| crystal | case | theory | remark | result |
|---|---|---|---|---|
| polar orthorhombic (Pca21) Hf₀.₅Zr₀.₅O₂ with Y on 6.25% of the cation sites and compensating vacancies on 1.56% of the O sites | clamped to the polar phase's (111) plane at -1% biaxial strain, in its own lowest orientation, one quasi-random Hf15Zr15Y2O63 cell | r²SCAN+rVV10 | - | average effective coordination number of Y 6.4; average bond length of Y 2.248 Å; average effective coordination number of Hf 6.7; average bond length of Hf 2.125 Å; average effective coordination number of Zr 6.6; average bond length of Zr 2.136 Å |
| the reaction Ru(chd)* + O* → Ru(cyclo[CH2CHCHCHCHCH])* + OH* on Ru(10-11) | chd: 1,3-cyclohexadiene | rev-vdW-DF2 | this method missed its lab check | transition-state energy relative to the separately adsorbed reactants 1.22 eV |
| substitutional Mo on the Ta site in amorphous TaB₂ | mean over sites | DFT (r2SCAN) | not checked against measurements; a learned potential made the glass; sites were chosen for an easy hop of the host's atom | binding energy with an adjacent tantalum vacancy, positive when binding is favorable -0.05 eV; E_m (hop into adjacent Ta vacancy) 1.60 eV; relative activation energy for vacancy hopping vs Ta (barrier difference less binding) -0.24 eV |
| gas-phase dissociation AlH(NHMe) → AlH + NHMe | - | CCSD(T)//ωB97X-D3(BJ) | not checked against measurements | bond dissociation energy at 0 K 2.76 eV |
| a-SiO₂ with surface OH (rearranged structure) after OH → Cl exchange at 2.8 sites/nm² | 1.45 nm² cell | r²SCAN+rVV10 | a rebuilt layer, which a real surface needn't reach; one patch of a glass that a learned potential made | vacuum level shift relative to the unmodified surface, referenced to the electrostatic potential deep in the slab 0.77 eV |
| ring-opening reaction of cyclo[CCCHCHCH]* to adsorbed CCHCHCHC over Mo(110) | - | optB88-vdW//rev-vdW-DF2 | the same calculation in rev-vdW-DF2 missed its lab check | E_a from the adsorbed reactant 0.84 eV |
| gas-phase abstraction SiH(N(CH3)2)3 + OH → Si(N(CH3)2)3 + H2O | - | PBE0-D3(BJ)//ωB97X-D3(BJ) | the same calculation in ωB97M-V missed its lab check on activation energies | Δ‡H at 298 K (doublet PES, referenced to separated reactants) -24.9 kJ/mol |
| amorphous InGaZnO₄ | O atom (bonded to 2 In and 1 Ga; 3.72 Å from the defect) at an O vacancy holding one H (charge +1; as H on metal; the missing O was bonded to 1 In, 1 Ga and 2 Zn; nearest metals Ga at 1.9 Å, In at 2.3 Å, Zn at 2.6 Å, Zn at 3.1 Å and In at 3.6 Å) | DFT (r2SCAN) | such values missed their lab check; a learned potential made the glass; includes a lasting rearrangement of the glass | C_Q (e²qQ/h) of ¹⁷O 5.43 MHz; quadrupole asymmetry parameter η 0.55 |